Task: estimate the dielectric-dependent range-separated hybrid r²SCAN result for a vacancy of Sn in free-standing monolayer SnO.
Answer: highest stable charge state 1 e and stable charge state, min. -2 e